{"formula": "Na3GaO4", "sg": "P-1, #2", "xc": "r²SCAN", "energy relative to competing phases [meV/atom]": 110}
{"formula": "AlOs4Ti2Sb", "sg": "P4/mmm, #123", "xc": "r²SCAN", "formation enthalpy [eV/atom]": -0.51}
{"formula": "AuFe3MnN4", "sg": "R3m, #160", "xc": "r²SCAN", "energy relative to competing phases [meV/atom]": 112, "density of states at the Fermi energy [per eV per atom]": 0.31}
{"formula": "CaC4", "sg": "Cmcm, #63", "xc": "r²SCAN", "incompressibility [GPa]": 109}
{"formula": "Be2ZnSe3", "sg": "Cc, #9", "xc": "HSE06", "calculated energy band gap [eV]": 3.53}
{"formula": "(0001) AlCoO3 surface", "sg": "R32, #155", "case": "spin-restricted", "xc": "r²SCAN", "surface energy σ [J m⁻²]": 1.99}
{"formula": "Cd14GeTe16", "sg": "Pmm2, #25", "xc": "r2SCAN, of the electrons alone, at long wavelengths", "n": 2.853, "optical anisotropy Δn": 0.064}
{"formula": "Mn2IrAg", "sg": "P4/mmm", "xc": "revTPSS", "formation enthalpy [eV/atom]": -0.10}